PBEsol predicts that hexagonal Mg$_{3}$Ga$_{2}$Al$_{4}$ (space group P$\bar{6}$2m) has a logarithmic mean energy of the phonons that couple of 15.8 meV, a London penetration depth without defects of 40 nm, a coherence length without defects of 3647 nm and a product of λ and the phonons' mean square energy of 185 meV².